| compound | system | functional | remark | result |
|---|---|---|---|---|
| low-cristobalite SiO2(101) carrying 4.9 single silanol (≡Si–OH) sites per nm² | etch step (*O)ZrF3 + HCl(g) → *OH + ZrClF3(g) (HCl breaking the last Zr-O back bond; once the site has reacted with 2 HF; Zr in place of the reacting Si atom; the site also has a dative bond to *OH), 1.63 nm² cell | HSE06-D3(BJ)//r²SCAN+rVV10 | r2SCAN+rVV10 missed its lab check on barriers | activation barrier (from the adsorbed state) 0.40 eV; transition-state energy (relative to the separated reactants) 0.12 eV; reverse barrier (from the adsorbed products) 0.41 eV; overall barrier (largest rise from any state to a later one, desorption included) 1.40 eV |
| Ge(100)-(2×1), with one H on each dimer atom | etch step Br2(g) → Br (held as an anion, near the surface but with no covalent bond to it) + Br (on a further Ge and a further Ge), with the surface's Ge-Ge parted (the first reaction of Br2 near the Ge-Ge back bond of (*Ge)2GeBr2; once the site has reacted with 1 HBr), 1.28 nm² cell | r²SCAN+rVV10 | this method missed its lab check on barriers; another bond may react more easily | activation barrier (from the adsorbed state) 0.41 eV; transition-state energy (relative to the separated reactants) -0.06 eV; reverse barrier 0.70 eV; overall barrier (largest rise from any state to a later one) 0.41 eV |